First-principles data

Formula; Symmetry; Theory; Lattice parameter a [Å]; c-axis length [Å]; lab value
beta-potassium hexafluoroaluminate; I4/m; RPBE; 13.931; 8.941; -
trigonal palladium ditelluride (PdTe2); P-3m1; r²SCAN+rVV10; 4.052; 5.161; a = 4.037, c = 5.126 Å (Cd(OH)2 type, 293 K, X-ray powder diffraction)